{"formula": "rock-salt lead monoselenide", "sg": "Fm-3m", "case": "arsenic substitutional on selenium, 1 in 16", "xc": "r2SCAN+rVV10", "remark": "doubtful", "substitution energy [eV]": 1.49}
{"formula": "monoclinic Al3InGa2P3As3", "sg": "Cm", "case": "silicon substitutional on phosphorus (site 1 of 2), 1 in 9", "xc": "r2SCAN", "remark": "doubtful: it includes the strain energy of another functional's geometry", "substitution energy [eV]": 2.26}
{"formula": "Co", "sg": "Fd-3m", "case": "Ag substituting for Co (16-fold site), 1 in 24", "xc": "SevenNet-0 (machine-learned potential)", "substitution energy [eV]": 0.74}
{"formula": "monoclinic scandium aluminum nitride Sc5AlN6", "sg": "P2/m", "case": "sulfur substitutional on nitrogen (site 2 of 4), 1 in 12", "xc": "r2SCAN", "substitution energy [eV]": 1.89}